DFT results

Calculations on Sn4Cu4Th3 [Immm, No. 71] with PBEsol yield a calculated density of 10.08 g/cc and a DOS at E_F of 0.38 per eV per atom.
With r2SCAN, we obtain for LaThAl4 [P6/mmm] a calculated density of 5.41 g/cc, an energy relative to the most stable decomposition products of 13 meV/atom, a cohesive energy of 4.55 eV/atom and a DOS at E_F of 0.44 per eV per atom.
With r2SCAN, we obtain for InLaO2 [R-3m, No. 166] a calculated density of 6.20 g/cc and a cohesive energy of 5.34 eV/atom.
Calculations on GaRhSr [I4/mmm, No. 139] with r²SCAN+rVV10 yield a calculated density of 6.25 g/cc, an energy relative to the most stable decomposition products of 99 meV/atom, a cohesive energy of 4.18 eV/atom and a DOS at E_F of 0.57 per eV per atom.